DFT results

compound  space group  case  functional  electron effective mass [electron masses]
cubic TiSnBa<sub>2</sub>O<sub>6</sub>  Fm-3m  -  PBE  0.47
orthorhombic cesium strontium bromide  Pnma  -0.75% uniaxial strain along [010]  PBEsol  0.34